DFT results

Within rigid-ion Morse (force field), TiGeO<sub>4</sub> (Cmmm, No. 65) ((100) biaxial strain, ε = -2%) is found to have a mean atomic volume of 9.6 A^3/atom.